First-principles data

Calculations on AsC2GaMn4 [P-6m2] (at 4.5 GPa) with DFT (PBEsol) yield a reflectance at 589 nm of 51.24 %, a refractive index at 589 nm of 3.663, a refractive index at 193 nm of 1.546 and an extinction coefficient at 193 nm of 2.821. With LDA (VWN), we obtain for AgAl4Co3 [P4/mmm] a density of states within about 0.2 eV of the Fermi level of 0.490 states/eV per atom. With DFT (PBEsol), we obtain for Co4CuPd [P-6] a lattice constant a of 4.373 Å, a lattice constant c of 4.109 Å, a density of 9.898 g/cm³, a mean distance to the nearest neighbour of 2.493 Å, a shortest distance from Co to its first shell of neighbours of 2.475 Å and a longest distance from Co to its first shell of neighbours of 2.624 Å. Calculations on HfMo2Si4Zr3 [Amm2] (+1% (001) biaxial strain) with r2SCAN meta-GGA yield a lattice constant a of 3.824 Å, a lattice constant b of 9.574 Å, a lattice constant c of 9.409 Å, a density of 7.293 g/cm³, a mean distance to the nearest neighbour of 2.564 Å and a shortest distance from Si to its first shell of neighbours of 2.415 Å.